{"formula": "rutile-structured TiO2 with Ti-site co-substitution of 2 Zn and 4 Sb per 12-f.u. supercell", "case": "lowest arrangement found, stress-free, space group Cmmm, the ideal rutile cell's axes a ≤ b, single domain at 0 K and fixed strain", "xc": "PBEsol", "remark": "the same calculation in r2SCAN+rVV10 missed its lab check; undoped rutile TiO2 comes out much too soft", "mean static permittivity": 31.2, "static permittivity along a": 24.8, "static permittivity along b": 24.8, "static permittivity along c": 44.0}
{"formula": "an S vacancy with added 2 H near the interface of amorphous SiO2 on monolayer MoS2", "case": "1.5 Å into the monolayer MoS2 from interface 1", "xc": "r2SCAN+rVV10", "remark": "one site in one model; a broken-symmetry spin state; not checked against measurements", "binding energy (positive if bound) relative to 2 separate atoms of interstitial H 0.4 Å into the monolayer MoS2 (Fermi level at the CBM of monolayer MoS2) [eV]": 3.07}
{"formula": "gallium nitride", "case": "Mo-for-Ga substitution, charge +2, spin 1/2, about Cs symmetry, nucleus: Ga with 4 N at 1.93 to 2.03 Å, 3.26 Å from the atom with the most spin, mean of 2 alike", "xc": "PBEsol on HSE06 geometries", "quadrupole coupling eQVzz/h of ⁶⁹Ga [MHz]": 25.2, "net spin on the atom (in its Voronoi cell) [electrons]": 0.012}
{"formula": "HNMe2 adsorbed on chlorinated α-Al2O3(0001), with 5.1 terminal Cl and 5.1 bridging OH per nm²", "case": "associative (non-dissociative) adsorption at 0.73 nm⁻²", "xc": "ωB97M-V//r2SCAN+rVV10", "remark": "not checked against measurements; distant slab atoms move, so it may depend on the cell's size; at best metastable, as a reacted form is lower in r2SCAN+rVV10", "adsorption energy (negative if bound) [eV]": -1.12}
{"formula": "ZnTe:N (F-43m, N_N = 2.8×10²⁰ cm⁻³, 1.56% of Te sites)", "case": "periodically repeated neutral impurity, at the pure host's r2SCAN+rVV10 lattice constants, SOC not included", "xc": "LAK on r2SCAN geometries", "remark": "the same calculation in HSE06 missed its lab check", "rise of the absorption edge (undoped host with as many holes in rigid bands) [eV]": 0.192, "optical effective mass (undoped host with as many holes in rigid bands) [m_e]": 0.517, "unscreened plasma energy (undoped host with as many holes in rigid bands) [eV]": 0.861}
{"formula": "dissociation of adsorbed Ru(CO)4 to adsorbed Ru(CO)3 and CO on the Ru(0001) surface with NH preadsorbed at a coverage of 7.9 nm⁻²", "case": "surface cell area 1.02 nm²", "xc": "harmonic transition-state theory on rev-vdW-DF2", "remark": "this method missed its lab check on clean surfaces' barriers; a ligand is bound by another atom than usual; the layer rearranges into a higher form than its reference, and a lower one may exist; may be too fast, as any rise to the separated fragments isn't counted", "log10 of the forward rate constant in s⁻¹ (200 °C)": 13.0, "log10 of the forward rate constant in s⁻¹ (300 °C)": 13.1, "log10 of the forward rate constant in s⁻¹ (400 °C)": 13.1}
{"formula": "an extra Ca atom in phosphosilicate glass with one P to eight Si", "case": "charge 0, mean over cells' lowest sites", "xc": "r2SCAN", "remark": "the glass is a bond-switching model", "Bader charge of Ca [e]": 1.64, "net spin moment [μB]": 0.0}
{"formula": "a-GaZnO (Ga:Zn = 1:2)", "case": "O atom (bonded to 1 Ga and 2 Zn; 2.02 Å from the defect) at interstitial H (charge -1; as a hydroxyl; nearest metals Zn at 2.4 Å, Zn at 2.5 Å, Ga at 2.6 Å, Zn at 2.7 Å and Ga at 3.2 Å)", "xc": "LAK on r2SCAN geometries", "remark": "such values missed their lab check; a learned potential made the glass; the structure isn't a minimum in HSE06; metals trap two of the electrons, and in HSE06 such forms are almost never as stable as charge +1; includes a lasting rearrangement of the glass", "quadrupole coupling C_Q of ¹⁷O [MHz]": -4.02}